Simulation summary

formula & space group & system & method & remark & anisotropic component (A∥ − A$_{iso}$)/2 of the ⁹¹Zr hyperfine tensor [MHz] \\
\hline
monoclinic ZrO$_2$ & - & chlorine–oxygen complex (Cl$_{\mathrm{O}}$–O$_{\mathrm{i}}$), charge -2, spin 1/2, on the O site with 3 Zr at a mean 2.09 Å, about C1 symmetry, nucleus: Zr with 7 O at 2.05 to 2.21 Å, 3.38 Å from the atom with the most spin & HSE06 & hardly checked against measurements for such a metal; the orbital term is left out, and may be large; the isotropic part lacks core polarization & 0.62 \\
ordered Hf$_{0.5}$Zr$_{0.5}$O$_2$ & Pc, no. 7 & aluminum–hydrogen complex (Al$_{\mathrm{Hf}}$–H$_{\mathrm{i}}$), polar orthorhombic phase, Hf and Zr in alternate (001) planes, charge -1, spin 1/2, about C1 symmetry, nucleus: Zr with 7 O at 2.06 to 2.48 Å, with the most spin & r²SCAN on HSE06 geometries & hardly checked against measurements for such a metal; this charge is never the stable one; the orbital term is left out, and may be large; the isotropic part lacks core polarization; in a test radical the isotropic part was over 25% off the all-electron value & -14.0 \\
ZrSiO4 & I41/amd & N on O's site next to P on Si's site, charge +1, spin 1/2, about Cs symmetry, nucleus: Zr with 7 O at 2.12 to 2.42 Å and 1 N at 2.33 Å, 2.33 Å from the atom with the most spin & r²SCAN on HSE06 geometries & the isotropic part lacks core polarization; in a test radical the isotropic part was over 25% off the all-electron value & 0.47 \\